We ran ωB97M-V/SMD//B3LYP-D4 with 12 explicit outer waters on the reaction of [TaO(C$_2$H$_4$NO$_2$)(OH)$_2$(H$_2$O)] with C$_2$H$_5$NO$_2$ in water to give [TaO(C$_2$H$_4$NO$_2$)$_2$(OH)(H$_2$O)] and H$_2$O (ligand, in any protonation state: glycinate) (remark: not checked against measurements, and ωB97M-V/SMD's mean absolute error on binding constants is 1.8 log units) and found that its common logarithm of the reaction equilibrium constant at 25 °C is 0.3 and its standard molar Gibbs energy of reaction at 25 °C is -1.8 kJ mol⁻¹.
When the reaction of [Hf(OH)$_4$(H$_2$O)$_2$] with C$_2$H$_4$O$_3$ in water to give [Hf(C$_2$H$_2$O$_3$)(OH)$_2$(H$_2$O)$_3$] and H$_2$O (ligand, in any protonation state: glycolate) is calculated with PBE0-D3(BJ)/SMD//B3LYP-D4 with 12 explicit outer waters (remark: not checked against measurements, and ωB97M-V/SMD's mean absolute error on binding constants is 1.8 log units), the common logarithm of the reaction equilibrium constant at 25 °C is 6.9.
We ran ωB97M-V/SMD//B3LYP-D4 with 12 explicit outer waters plus a DLPNO-CCSD(T) correction found without them on the conversion of [GeF(OH)$_5$]²⁻ and HF to [GeF$_2$(OH)$_4$]²⁻ and H$_2$O in the aqueous phase (remark: not checked against measurements, and ωB97M-V/SMD's mean absolute error on binding constants is 1.8 log units) and found that its common logarithm of the reaction equilibrium constant at 25 °C is 5.6.
When the aqueous equilibrium [SbF2(OH)2]⁻ + HF ⇌ [SbF3(OH)]⁻ + H2O is calculated with PBE0-D3(BJ)/SMD//B3LYP-D4 with no outer waters (remark: not checked against measurements, and ωB97M-V/SMD's mean absolute error on binding constants is 8.1 log units), the common logarithm of the reaction equilibrium constant at 25 °C is 7.1.
When the reaction of [Ti(OH)$_4$(H$_2$O)$_2$] with H$_3$PO$_4$ in water to give [TiO(HPO$_4$)(H$_2$O)$_4$] and H$_2$O (ligand, in any protonation state: phosphate) is calculated with PBE0-D3(BJ)/SMD//B3LYP-D4 with no outer waters (remark: not checked against measurements, and ωB97M-V/SMD's mean absolute error on binding constants is 8.1 log units), the common logarithm of the reaction equilibrium constant at 25 °C is 7.1.
We ran LC-ωPBE-D3(BJ)/SMD//B3LYP-D4 with no outer waters on the aqueous equilibrium [Hf(OH)2(H2O)6]²⁺ + C6H8O7 ⇌ [Hf(C6H6O7)(H2O)5]²⁺ + 3 H2O (ligand, in any protonation state: citrate) (remark: not checked against measurements, and ωB97M-V/SMD's mean absolute error on binding constants is 8.1 log units) and found that its common logarithm of the reaction equilibrium constant at 25 °C is 13.3.
When the conversion of [SiF$_5$(OH)]²⁻ and HF to [SiF$_6$]²⁻ and H$_2$O in the aqueous phase is calculated with LC-ωPBE-D3(BJ)/SMD//B3LYP-D4 with no outer waters (remark: not checked against measurements, and ωB97M-V/SMD's mean absolute error on binding constants is 8.1 log units), the common logarithm of the reaction equilibrium constant at 25 °C is 11.2.
When the aqueous-phase conversion of [HfCl$_2$(OH)$_2$(H$_2$O)$_2$] to [HfCl$_3$(OH)(H$_2$O)$_2$] with uptake of Cl⁻ and H⁺ and release of H$_2$O is calculated with PBE0-D3(BJ)/SMD//B3LYP-D4 with no outer waters and a literature proton hydration energy (remark: not checked against measurements, and ωB97M-V/SMD's mean absolute error on binding constants is 8.1 log units), the common logarithm of the reaction equilibrium constant at 25 °C is 7.2.
We ran r2SCAN-D4/SMD//B3LYP-D4 with 12 explicit outer waters on the aqueous equilibrium [TiO(H2O)5]²⁺ + HSO4⁻ + H⁺ ⇌ [Ti(SO4)(H2O)5]²⁺ + H2O (ligand, in any protonation state: sulfate) (remark: not checked against measurements, and ωB97M-V/SMD's mean absolute error on binding constants is 1.8 log units; a species may have a lower form) and found that its common logarithm of the reaction equilibrium constant at 25 °C is -2.9.
When the reaction of [MoO(OH)$_3$(H$_2$O)] with NH$_2$OH in water to give [MoO(NH$_2$OH)(OH)$_3$] and H$_2$O (ligand, in any protonation state: hydroxylamine) is calculated with r2SCAN-D4/SMD//B3LYP-D4 with 12 explicit outer waters (remark: not checked against measurements, and ωB97M-V/SMD's mean absolute error on binding constants is 1.8 log units), the common logarithm of the reaction equilibrium constant at 25 °C is 3.8.
When the aqueous equilibrium [SiO(OH)3]⁻ + C6H6O2 ⇌ [Si(C6H4O2)(OH)3]⁻ + H2O (ligand, in any protonation state: catecholate) is calculated with ωB97M-V/C-PCM//B3LYP-D4 with no outer waters (remark: not checked against measurements, and ωB97M-V/SMD's mean absolute error on binding constants is 8.1 log units), the common logarithm of the reaction equilibrium constant at 25 °C is 8.4.
When the solution equilibrium [WO$_4$]^2- + HF <=> [WO$_3$F(OH)]^2- with water as the solvent is calculated with LC-ωPBE-D3(BJ)/SMD//B3LYP-D4 with no outer waters (remark: not checked against measurements, and ωB97M-V/SMD's mean absolute error on binding constants is 8.1 log units), the common logarithm of the reaction equilibrium constant at 25 °C is 4.6.
When the aqueous conversion of [NbO(OH)3(H2O)2] and C6H6O2 into [NbO(C6H5O2)(OH)2(H2O)] with elimination of 2 H2O (ligand, in any protonation state: catecholate) is calculated with r2SCAN-D4/SMD//B3LYP-D4 with 12 explicit outer waters (remark: not checked against measurements, and ωB97M-V/SMD's mean absolute error on binding constants is 1.8 log units), the common logarithm of the reaction equilibrium constant at 25 °C is 5.0.
We ran ωB97M-V/C-PCM//B3LYP-D4 with no outer waters on the reaction of [Zr(OH)$_4$(H$_2$O)$_2$] with C$_2$H$_4$O$_2$ in water to give [Zr(C$_2$H$_3$O$_2$)(OH)$_3$(H$_2$O)$_2$] and H$_2$O (ligand, in any protonation state: acetate) (remark: not checked against measurements, and ωB97M-V/SMD's mean absolute error on binding constants is 8.1 log units) and found that its common logarithm of the reaction equilibrium constant at 25 °C is 4.5.
We ran PBE0-D3(BJ)/SMD//B3LYP-D4 with no outer waters on the ligand exchange reaction [ZrF(OH)(H$_2$O)$_6$]²⁺ + HF → [ZrF$_2$(H$_2$O)$_6$]²⁺ + H$_2$O in water (remark: not checked against measurements, and ωB97M-V/SMD's mean absolute error on binding constants is 8.1 log units) and found that its common logarithm of the reaction equilibrium constant at 25 °C is 9.2.
When the aqueous equilibrium [As(OH)3] + H4SiO4 ⇌ [As(H3SiO4)(OH)2] + H2O (ligand, in any protonation state: silicate) is calculated with LC-ωPBE-D3(BJ)/SMD//B3LYP-D4 with no outer waters (remark: not checked against measurements, and ωB97M-V/SMD's mean absolute error on binding constants is 8.1 log units), the common logarithm of the reaction equilibrium constant at 25 °C is -1.0.
We ran PBE0-D3(BJ)/SMD//B3LYP-D4 with no outer waters on the ligand exchange reaction [TiO(H$_2$O)$_5$]²⁺ + H$_3$PO$_4$ → [TiO(H$_3$PO$_4$)(H$_2$O)$_4$]²⁺ + H$_2$O in water (ligand, in any protonation state: phosphate) (remark: not checked against measurements, and ωB97M-V/SMD's mean absolute error on binding constants is 8.1 log units) and found that its common logarithm of the reaction equilibrium constant at 25 °C is 1.0.
When the reaction of [Ti(OH)$_4$(H$_2$O)$_2$] with HSO$_4$⁻ and H⁺ in water to give [TiO(SO$_4$)(H$_2$O)$_4$] and H$_2$O (ligand, in any protonation state: sulfate) is calculated with PBE0-D3(BJ)/SMD//B3LYP-D4 with 12 explicit outer waters (remark: not checked against measurements, and ωB97M-V/SMD's mean absolute error on binding constants is 1.8 log units), the common logarithm of the reaction equilibrium constant at 25 °C is 9.9.
When the aqueous ligand substitution [SiO(OH)$_3$]⁻ + C$_6$H$_8$O$_7$ → [Si(C$_6$H$_6$O$_7$)(OH)$_3$]⁻ + H$_2$O (ligand, in any protonation state: citrate) is calculated with r2SCAN-D4/SMD//B3LYP-D4 with no outer waters (remark: not checked against measurements, and ωB97M-V/SMD's mean absolute error on binding constants is 8.1 log units), the common logarithm of the reaction equilibrium constant at 25 °C is 10.9.
We ran r2SCAN-D4/SMD//B3LYP-D4 with 12 explicit outer waters on the aqueous equilibrium [TaO(OH)3(H2O)2] + CH4N2O ⇌ [Ta(CH4N2O)(OH)5] + H2O (ligand, in any protonation state: urea) (remark: not checked against measurements, and ωB97M-V/SMD's mean absolute error on binding constants is 1.8 log units) and found that its common logarithm of the reaction equilibrium constant at 25 °C is 1.0.
When [WO$_2$(OH)$_2$(H$_2$O)$_2$](aq) + C$_9$H$_7$NO ⇌ [WO$_2$(C$_9$H$_6$NO)(OH)(H$_2$O)](aq) + 2 H$_2$O (ligand, in any protonation state: 8-hydroxyquinolinate) is calculated with ωB97M-V/C-PCM//B3LYP-D4 with no outer waters (remark: not checked against measurements, and ωB97M-V/SMD's mean absolute error on binding constants is 8.1 log units), the common logarithm of the reaction equilibrium constant at 25 °C is 8.6.
We ran PBE0-D3(BJ)/SMD//B3LYP-D4 with no outer waters on the aqueous equilibrium [Ta(O2)(OH)4(H2O)]⁻ + H2O2 ⇌ [Ta(O2)2(OH)2(H2O)]⁻ + 2 H2O (ligand, in any protonation state: peroxide) (remark: not checked against measurements, and ωB97M-V/SMD's mean absolute error on binding constants is 8.1 log units) and found that its common logarithm of the reaction equilibrium constant at 25 °C is 6.7.
When the reaction of [MoOF$_2$(OH)(H$_2$O)$_2$] with HF in water to give [MoOF$_3$(H$_2$O)$_2$] and H$_2$O is calculated with ωB97M-V/SMD//B3LYP-D4 with 12 explicit outer waters (remark: not checked against measurements, and ωB97M-V/SMD's mean absolute error on binding constants is 1.8 log units), the common logarithm of the reaction equilibrium constant at 25 °C is 3.9 and the standard molar Gibbs energy of reaction at 25 °C is -22.2 kJ mol⁻¹.
We ran ωB97M-V/SMD//B3LYP-D4 with 12 explicit outer waters on the conversion of [MoOF$_5$(OH)]²⁻ and HF to [MoOF$_6$]²⁻ and H$_2$O in the aqueous phase (remark: not checked against measurements, and ωB97M-V/SMD's mean absolute error on binding constants is 1.8 log units) and found that its common logarithm of the reaction equilibrium constant at 25 °C is 6.1 and its standard molar Gibbs energy of reaction at 25 °C is -34.6 kJ mol⁻¹.